Computed values

monoclinic Cu3PSe3S (Cm), (010) face, outermost layer a half layer of CuSe, subsurface CuSe | r²SCAN | work function 5.2 eV
tetragonal CaNiGa6 (P4/mmm), (001) face, outermost layer Ca, subsurface Ga | r²SCAN | work function 2.7 eV
Sc4AgGaAl2 (R-3m), (10-11) surface, ending in half a plane of Ag over Sc | r²SCAN | work function 3.6 eV
tetragonal YNi2Si2 (I4/mmm), (001) face, outermost layer Y, subsurface Si | r²SCAN | work function 3.0 eV
TaCoB2 (Pnma), (100) surface, ending in Co over Ta | r²SCAN | work function 4.2 eV
Hg3SeS2 (Cmc21), (001) surface, ending in half a plane of Hg over Hg | r2SCAN+rVV10 | work function 5.3 eV
AlB2-type magnesium diboride, (10-11) face, outermost layer B, subsurface Mg | r²SCAN | work function 3.6 eV
D019 Ti3In (P63/mmc), (10-11) face, outermost layer 2 Ti, subsurface TiIn | r²SCAN | work function 3.6 eV
hexagonal chromium arsenide (P63/mmc), (0001) face, outermost layer Cr, subsurface As | r²SCAN | work function 3.5 eV
rhombohedral zinc germanium arsenide (R3m), (01-12) face, outermost layer 2 As, subsurface Ge | r²SCAN | work function 5.6 eV
rhombohedral Ti3Bi2 (R-3m), (01-12) face, outermost layer Bi, subsurface Ti | r²SCAN | work function 4.0 eV
orthorhombic Y4PtS2 (Cmcm), (001) face, outermost layer Y, subsurface YPt | r²SCAN | work function 2.9 eV
tetragonal Ru3Si (P4/mmm), (100) face, outermost layer RuSi, subsurface 2 Ru | r²SCAN | work function 4.5 eV
tetragonal Zr3Ge (P42/n), (100) face, outermost layer Zr, subsurface Ge and Zr | r²SCAN | work function 3.5 eV
hexagonal Fe6Ga2B (P-62m), (10-10) face, outermost layer Fe, subsurface Ga | r²SCAN | work function 4.6 eV
cubic TiMnIrGe (F-43m), (110) face, outermost layer TiMnIrGe, subsurface TiMnIrGe | r²SCAN | work function 4.5 eV